r2SCAN on r2SCAN+rVV10 geometries gives a C atom (in CO; bonded to O, and to O and Si of the surface) of reacted CO (inserted into a surface Si-O bond) on dehydrated amorphous SiO$_2$ with strained, exposed Si sites and 1.4 free OH/nm² (coverage 0.69 per nm²) (remark: one small patch, and a learned potential made the glass; the surface is metastable, as it has a lower form; other products may be lower; less sure, as electrons probably drifted into a level that the hole pulls down) an atoms-in-molecules (AIM) charge on C with the core vacancy present and its charge counted of 0.39 e and a Bader electron gain ΔN of the adsorbate in response to core ionization (overestimates the transferred charge) of 0.82.